Formula	Symmetry	Theory	Mean distance from the Pb site to its 4 nearest neighbours [Å]
Sn₅Pb₄Si	Cm, No. 8	r²SCAN	2.897
PbS₂ (lead(IV) sulfide)	P2₁/c, No. 14	r2SCAN+rVV10	2.892
PbGaF₅	C2/c, No. 15	PBEsol	2.423
CCl3F3Pb	C2/m	HSE06+D3	2.368
PbCd₂SSe₂	Cm, No. 8	HSE06	2.937
PbGe5	P21/m	r²SCAN	2.683
Cu₄Pb₂SeSTe₄	Cm, No. 8	r²SCAN	2.863